Calculated properties

SiH₄(ads) → SiH₃(ads) + H(ads) on Mo(321) at a Cl precoverage of 7.2 nm⁻², 1.11 nm² of surface per periodic cell / harmonic transition-state theory on optB88-vdW//rev-vdW-DF2 (remark: the same calculation in rev-vdW-DF2 missed its lab check on clean surfaces' barriers) / log10 kb (s⁻¹ per site, unit coverages) at 300 °C: 0.8 / common logarithm of the reaction probability per surface collision from the gas phase at 300 °C, layer blocking not included: 0.0
reaction NH₃* + F* → NH₂* + HF* on Ru(0001) precovered with 11.8 F per nm², 1.02 nm² of surface per periodic cell / harmonic transition-state theory on rev-vdW-DF2 (remark: this method missed its lab check on clean surfaces' barriers; an adsorbed state may be short-lived) / log10 kb (s⁻¹ per site, unit coverages) at 300 °C: 4.5
reaction Rh(EtCp)(chd)* → Rh(cyclo[CH2CHCHCHCHCH])(EtCp)* + H* on Rh(111), chd: 1,3-cyclohexadiene / harmonic transition-state theory on r2SCAN+rVV10//rev-vdW-DF2 (remark: the same calculation in rev-vdW-DF2 missed its lab check on barriers; an adsorbate's ring lies on the surface, and has nearly left its metal; the slab's lower magnetic state isn't used) / log10 kb (s⁻¹ per site, unit coverages) at 300 °C: -16.3
the reaction HCl* → Cl* + H* on Ni/Si-terminated NiSi(111) precovered with 6.9 Cl per nm², 1.16 nm² cell / harmonic transition-state theory on RPBE//rev-vdW-DF2 (remark: the layer rearranges into a higher form than its reference, and a lower one may exist) / log10 kb (s⁻¹ per site, unit coverages) at 300 °C: 4.6
SiCl₂OH* → SiCl₂* + OH* on the Mo/Si-terminated tetragonal MoSi₂(110) surface / harmonic transition-state theory on rev-vdW-DF2 (remark: this method missed its lab check on barriers) / log10 kb (s⁻¹ per site, unit coverages) at 300 °C: 10.7
the reaction Al(CH3)3* → Al(CH3)2* + CH3* on Al-terminated RuAl(100) precovered with 1.9 PF3 per nm², 1.07 nm² cell / harmonic transition-state theory on RPBE//rev-vdW-DF2 / log10 kb (s⁻¹ per site, unit coverages) at 300 °C: 7.9 / common logarithm of the reaction probability per surface collision from the gas phase at 300 °C, layer blocking not included: -6.5
HI* → H* + I* on Si-terminated TaSi₂(10-12) with 7.9 Si/nm² preadsorbed, 1.53 nm² of surface per periodic cell / harmonic transition-state theory on r2SCAN+rVV10//rev-vdW-DF2 (remark: the same calculation in rev-vdW-DF2 missed its lab check on clean surfaces' barriers; the surface itself rearranges) / log10 kb (s⁻¹ per site, unit coverages) at 300 °C: 1.7
splitting of SiF₃CH₃* into CH₃* and SiF₃* on the Mo₅Si₃(110) surface with silicon as the outermost layer / harmonic transition-state theory on RPBE//rev-vdW-DF2 / log10 kb (s⁻¹ per site, unit coverages) at 300 °C: -5.2 / log10 of the reactive sticking coefficient at 300 °C: -24.6